Computed values

We ran r²SCAN+rVV10 on molybdenum (211) surface, bare before adsorption, with 8.3 × 10¹⁴ S atoms/cm² adsorbed (periodic surface cell, 0.97 nm² in area) (remark: a rebuilt layer, which a real surface needn't reach; r2SCAN+rVV10's magnetism here may be an artefact) and found that its mean Bader charge of added S bonded to 3 Mo is -0.81 e and its mean S-Mo bond length for added S bonded to 3 Mo is 2.407 Å. We ran r²SCAN+rVV10 on initially bare Si0.5Ge0.5(100), with buckled dimers (p(2×2)), after adsorbing 9.8 H per nm² (1.23 nm² cell) (remark: a rebuilt layer, which a real surface needn't reach; one random arrangement of the alloy) and found that its mean Bader charge of added H bonded to 1 Si is -0.67 e and its mean H-Si bond length for added H bonded to 1 Si is 1.491 Å. When 4H-SiC(000-1):H (one H per top C atom) following adsorption of 4.1 H per square nanometre (periodic surface cell, 0.98 nm² in area) is calculated with r²SCAN+rVV10 (remark: a rebuilt layer, which a real surface needn't reach; on the hexagonally stacked one of this polytype's two terraces), the mean Bader charge of added H bonded to 1 C is -0.04 e and the mean H-C bond length for added H bonded to 1 C is 1.087 Å. We ran r²SCAN+rVV10 on GaN(10-10) passivated by one OH on each outermost Ga and one H on each outermost N, with 6.1 HCl per nm² adsorbed (periodic surface cell, 0.99 nm² in area) (remark: a rebuilt layer, which a real surface needn't reach) and found that its mean Bader charge of added H bonded to 1 N is 0.42 e and its mean H-N bond length for added H bonded to 1 N is 1.025 Å.